Calculated properties

[PBEsol on HSE06 geometries] 3C-SiC [F-43m], vacancy of Si, 3C polytype, charge +1, spin 1/2, about C2v symmetry, nucleus: C with 4 Si at 1.89 to 1.90 Å, 2.94 Å from the atom with the most spin, mean of 4 alike (remark: a lower, rearranged state exists; the state is in doubt; may be spin-contaminated): isotropic ¹³C hyperfine coupling a = 10.0 MHz, axial ¹³C hyperfine coupling b (A∥ = a + 2b) = 3.07 MHz, net spin on the atom (in its Voronoi cell) = 0.029 electrons
[DD-PBE0 on HSE06 geometries] C [#227], V_C center, charge -2, spin 1, about C3v symmetry, nucleus: C with 4 C at 1.53 to 1.55 Å, 2.44 Å from the atom with the most spin, mean of 3 alike: isotropic ¹³C hyperfine coupling a = 14.0 MHz, axial ¹³C hyperfine coupling b (A∥ = a + 2b) = 1.78 MHz, net spin on the atom (in its Voronoi cell) = 0.027 electrons